DFT results

When the aqueous cleavage of the Ta-O bond of TaO(OH)2-OTaO(OH)2 (a cluster model of Ta2O5) by OH⁻ (1 further explicit water, etchant at 1 mol/L, hydrolysis) is calculated with ωB97M-V/SMD//B3LYP-D4 (remark: this method missed its lab check; includes the metal's uptake of water; the metal may hold too few waters; with so few waters the separated reactants lie too high, so the etchant seems too reactive; forms with a further bridge, which can be much lower, were left out), the electronic energy of the entrance-channel complex relative to the separated-reactant asymptote is -186.9 kJ mol⁻¹, the Eel(TS) − ΣE_el(isolated reactants) for Ta–O cleavage is -140.7 kJ mol⁻¹ and the electronic energy of the product complex relative to the isolated reactants is -140.5 kJ mol⁻¹.
We ran ωB97M-V/SMD//B3LYP-D4 on solution-phase oxidation of the Si-Si linkage of SiF3-SiF3 (a molecular cluster representing silicon) by HO2⁻ in water (reactants plus 3 explicit H2O, etchant conc. 1 M, multistep oxidative route) (remark: this method missed its lab check) and found that its electronic energy of the entrance-channel complex relative to the separated-reactant asymptote is -34.1 kJ mol⁻¹, its electronic energy of the Si–O bond-forming first transition state with respect to the separated reactants is -29.4 kJ mol⁻¹, its electronic energy of formation of the first intermediate (adduct) from the isolated reactants is -171.5 kJ mol⁻¹, its electronic energy change from the separated reactants to the second transition state, in which a new Si–O bond is formed is -165.8 kJ mol⁻¹, its electronic energy of the second intermediate (adduct) relative to the isolated reactants is -177.3 kJ mol⁻¹ and its electronic energy of the third transition state relative to the separated reactants (Si-O forms, Si-Si breaks, O-O breaks and 3 H transfers) is -141.2 kJ/mol.
We ran ωB97M-V/SMD//B3LYP-D4 on germanium–germanium bond cleavage of Ge(OGeH3)(GeH3)2–GeH3 by OH⁻ in water, modelling germanium under its native oxide (3 more waters included explicitly, 1 mol dm⁻³ etchant, proceeds directly with no adduct) (remark: this method missed its lab check) and found that its electronic energy of the entrance-channel complex relative to the separated-reactant asymptote is -39.3 kJ mol⁻¹, its electronic energy of TS2 (H transfer) relative to the separated reactants is 24.0 kJ mol⁻¹ and its electronic energy of the product complex relative to the isolated reactants is -41.0 kJ mol⁻¹.
When the aqueous oxidation of the Ge-Ge bond of Ge(OH)2-Ge on an edge of a ten-atom cage cut from germanium and capped with H, as on a (100) face (a cluster model of germanium) by peracetic acid (3 further explicit waters, etchant at 1 mol/L, multistep oxidation) is calculated with ωB97M-V/SMD//B3LYP-D4 (remark: this method missed its lab check), the electronic energy of the entrance-channel complex relative to the separated-reactant asymptote is -47.8 kJ mol⁻¹, the relative electronic energy of TS1 (Ge–O formation and 2 H transfers, separated reactants taken as zero) is 6.4 kJ mol⁻¹, the electronic energy of formation of the first intermediate (adduct) from the isolated reactants is -6.8 kJ mol⁻¹, the electronic energy of TS2 (H transfer) relative to the separated reactants is -0.2 kJ mol⁻¹, the electronic energy of the second intermediate (adduct) relative to the isolated reactants is -43.2 kJ mol⁻¹ and the electronic energy of the product complex relative to the isolated reactants is -432.3 kJ mol⁻¹.
When aqueous-phase Si–N bond scission by HF + H3O⁺ in the SiCN model cluster Si(OH)3-N(CH3)SiH3 (3 extra explicit H2O, [preassociated etchant] = 1 M, associative mechanism) is calculated with ωB97M-V/SMD//B3LYP-D4 (remark: this method missed its lab check), the electronic energy of the entrance-channel complex relative to the separated-reactant asymptote is -70.9 kJ mol⁻¹, the electronic energy of the first transition state (Si–F bond formation with hydrogen transfer) with respect to the isolated reactants is -55.3 kJ mol⁻¹, the electronic energy of the adduct intermediate relative to the separated reactants is -119.3 kJ mol⁻¹, the Eel(TS2, Si–N cleavage) − Eel(separated reactants) is -89.4 kJ mol⁻¹ and the electronic energy of the product complex relative to the isolated reactants is -155.7 kJ mol⁻¹.
When the aqueous cleavage of the Si-Si bond of SiH(OSiH3)(SiH3)-SiH3 (a cluster model of silicon's native oxide) by OH⁻ with N(CH3)4⁺ (3 extra explicit H2O, [preassociated etchant] = 1 M, associative mechanism) is calculated with ωB97M-V/SMD//B3LYP-D4 (remark: this method missed its lab check), the electronic energy of the entrance-channel complex relative to the separated-reactant asymptote is -30.1 kJ mol⁻¹, the electronic energy of the first transition state (Si–O bond formation with hydrogen transfer) with respect to the isolated reactants is -32.5 kJ mol⁻¹, the electronic energy of formation of the first intermediate (adduct) from the isolated reactants is -73.8 kJ mol⁻¹, the relative electronic energy of TS2 (Si–Si scission, separated reactants = 0) is -63.9 kJ mol⁻¹, the electronic energy of IM2 (bond cleaved, new group attached to the centre) with respect to the isolated reactants is -72.9 kJ mol⁻¹ and the TS3 electronic energy (H transfer, vs. free reactants) is -63.7 kJ mol⁻¹.
When the aqueous cleavage of the Si-Ge bond of SiH2(OH)-GeH3 (a cluster model of SiGe) by water (helped by NH3) (3 further explicit waters, etchant at 1 mol/L, associative path) is calculated with ωB97M-V/SMD//B3LYP-D4 (remark: this method missed its lab check), the electronic energy of the entrance-channel complex relative to the separated-reactant asymptote is -40.9 kJ mol⁻¹, the electronic energy of the first transition state (Si–O bond formation with hydrogen transfer) with respect to the isolated reactants is -6.7 kJ mol⁻¹, the electronic energy of formation of the first intermediate (adduct) from the isolated reactants is -21.6 kJ mol⁻¹, the Eel(TS2, Si–Ge cleavage) − Eel(separated reactants) is -22.9 kJ mol⁻¹, the electronic energy of IM2 (bond cleaved, new group attached to the centre) with respect to the isolated reactants is -62.8 kJ mol⁻¹ and the TS3 electronic energy (H transfer, vs. free reactants) is -32.0 kJ mol⁻¹.
When the aqueous cleavage of the Zn-O bond of Zn(OH)(H2O)2-OSn(OH)3 (a cluster model of an oxide of In, Ga, Zn or Sn, such as IGZO or ITO) by H3PO4 (3 further explicit waters, etchant at 1 mol/L, a path on which the metal first binds the new group) is calculated with ωB97M-V/SMD//B3LYP-D4 (remark: this method missed its lab check; includes the metal's uptake of water; the metal may hold too few waters; forms with a further bridge, which can be much lower, were left out), the electronic energy of the entrance-channel complex relative to the separated-reactant asymptote is -207.3 kJ mol⁻¹ and the electronic energy of the product complex relative to the isolated reactants is -213.8 kJ mol⁻¹.
We ran ωB97M-V/SMD//B3LYP-D4 on Si-N bond scission by aqueous NH3 in Si(NHSiH3)3-NH2 (a model cluster for Si3N4) (3 extra explicit H2O, [etchant] = 1 M, associative pathway) (remark: this method missed its lab check) and found that its electronic energy of the entrance-channel complex relative to the separated-reactant asymptote is -41.0 kJ mol⁻¹, its electronic energy of the first transition state (Si–O bond formation with hydrogen transfer) with respect to the isolated reactants is 1.6 kJ mol⁻¹, its electronic energy of formation of the first intermediate (adduct) from the isolated reactants is -16.9 kJ mol⁻¹, its electronic energy of TS2 (H transfer) relative to the separated reactants is -4.5 kJ mol⁻¹, its electronic energy of the second intermediate (adduct) relative to the isolated reactants is -69.9 kJ mol⁻¹ and its electronic energy at the third saddle point (forming Si···N bond) with the separated reactants taken as zero is -11.6 kJ mol⁻¹.
When the Si-Si bond of SiF2-Si on an edge of an H-terminated ten-atom silicon cluster (a (100) surface model), oxidized by H2O2 in the presence of F⁻ in water (multi-step oxidation pathway, 3 extra explicit waters, 1 mol L⁻¹ pre-associated etchant) is calculated with ωB97M-V/SMD//B3LYP-D4 (remark: this method missed its lab check), the electronic energy of the entrance-channel complex relative to the separated-reactant asymptote is -52.1 kJ mol⁻¹, the electronic energy of the Si–F bond-forming first transition state with respect to the separated reactants is -50.0 kJ mol⁻¹, the electronic energy of the adduct intermediate relative to the separated reactants is -78.8 kJ mol⁻¹, the electronic energy of the second transition state relative to the separated reactants (2 Si-O bonds form, Si-Si breaks, O-O breaks and 3 H transfers) is -1.1 kJ/mol and the electronic energy of the product complex relative to the isolated reactants is -607.2 kJ mol⁻¹.
When the HCl-assisted H2O2 oxidation of the Si-Si bond of the Si model cluster SiH(SiH3)F-SiH3 in aqueous solution (multi-step oxidation pathway, 3 extra explicit waters, 1 mol L⁻¹ pre-associated etchant) is calculated with ωB97M-V/SMD//B3LYP-D4 (remark: this method missed its lab check), the electronic energy of the entrance-channel complex relative to the separated-reactant asymptote is -39.9 kJ mol⁻¹, the electronic energy of the first transition state (Si–O bond formation with hydrogen transfer) with respect to the isolated reactants is 14.1 kJ mol⁻¹, the electronic energy of the adduct intermediate relative to the separated reactants is 13.6 kJ mol⁻¹, the electronic energy of the second transition state relative to the separated reactants (2 Si-O bonds form, Si-Si breaks, O-O breaks and H transfer) is 41.7 kJ/mol and the electronic energy of the product complex relative to the isolated reactants is -574.2 kJ mol⁻¹.
When HCl-mediated Sn–O bond scission in the SnO2 model cluster Sn(OH)F2-OSn(OH)3 in water (3 extra explicit H2O, [preassociated etchant] = 1 M, via initial coordination of the entering group to the metal) is calculated with ωB97M-V/SMD//B3LYP-D4 (remark: this method missed its lab check; includes the metal's uptake of water; the metal may hold too few waters; forms with a further bridge, which can be much lower, were left out), the electronic energy of the entrance-channel complex relative to the separated-reactant asymptote is -196.3 kJ mol⁻¹, the electronic energy of the Sn–Cl bond-forming first transition state with respect to the separated reactants is -180.4 kJ mol⁻¹, the electronic energy of the uncleaved intermediate with a new non-water group attached to the metal, relative to the sum of the isolated reactant energies is -253.0 kJ mol⁻¹, the Eel(TS2, Sn–O cleavage) − Eel(separated reactants) is -196.0 kJ mol⁻¹ and the electronic energy of the product complex relative to the isolated reactants is -218.7 kJ mol⁻¹.
When the aqueous cleavage of the Ge-N bond of Ge(OH)3-NHGeH3 (a cluster model of germanium oxynitride) by H2O2 (keeping its O-O bond) (3 extra explicit H2O, [etchant] = 1 M, associative pathway) is calculated with ωB97M-V/SMD//B3LYP-D4 (remark: this method missed its lab check), the electronic energy of the entrance-channel complex relative to the separated-reactant asymptote is -50.2 kJ mol⁻¹, the relative electronic energy of TS1 (Ge–O formation and 2 H transfers, separated reactants taken as zero) is -6.3 kJ mol⁻¹, the electronic energy of formation of the first intermediate (adduct) from the isolated reactants is -80.8 kJ mol⁻¹, the electronic energy of the second transition state relative to the separated reactants (Ge-O forms and 3 H transfers) is -18.4 kJ/mol, the electronic energy of the second intermediate (adduct) relative to the isolated reactants is -56.5 kJ mol⁻¹ and the ΔE(TS3, Ge–O cleavage) relative to isolated reactants is -41.8 kJ mol⁻¹.